Calculated properties

LAK on r2SCAN geometries run on amorphous ternary oxide containing gallium and zinc in a mole ratio of 2 to 1, Ga atom (neighbours O at 1.82, 1.86 and 1.94 Å; nearest metal Zn at 2.96 Å; 1.9 Å from the defect) with the most spin in its sphere at an O vacancy (charge +1; the missing O was bonded to 2 Ga and 1 Zn; nearest metals Ga at 1.9 Å, Zn at 2.0 Å, Ga at 2.2 Å, Ga at 3.2 Å and Ga at 3.5 Å) (remark: not checked against measurements; a learned potential made the glass; the isotropic part lacks core polarization; this form is never the stable one in HSE06) finished: isotropic average Tr(A)/3 of the ⁶⁹Ga hyperfine tensor = 2854 MHz, smallest-magnitude principal component of the ⁶⁹Ga HFC tensor = 2773 MHz, ⁶⁹Ga hyperfine coupling Ayy (intermediate-magnitude principal value) = 2774 MHz, principal value of A(⁶⁹Ga) with the largest magnitude = 3017 MHz
DFT-r2SCAN run on amorphous mixed oxide of indium, gallium and zinc in the atomic proportions 1:2:1, Ga atom (neighbours O at 1.86, 1.87 and 1.94 Å; H at 2.19 Å; nearest metal Zn at 2.72 Å; 1.88 Å from the defect) with the most spin in its sphere at an O vacancy holding one H (charge 0; as H on metal; the missing O was bonded to 2 In and 1 Ga; nearest metals Zn at 1.7 Å, Ga at 1.9 Å, In at 2.4 Å, In at 2.5 Å and In at 3.8 Å) (remark: not checked against measurements; a learned potential made the glass; it may ionize in a larger cell; this method's Ga and In couplings were 30 to 70% too small in two measured radicals; the isotropic part lacks core polarization; this form is never the stable one in HSE06) finished: isotropic average Tr(A)/3 of the ⁶⁹Ga hyperfine tensor = 2507 MHz, smallest-magnitude principal component of the ⁶⁹Ga HFC tensor = 2453 MHz, ⁶⁹Ga hyperfine coupling Ayy (intermediate-magnitude principal value) = 2453 MHz, principal value of A(⁶⁹Ga) with the largest magnitude = 2617 MHz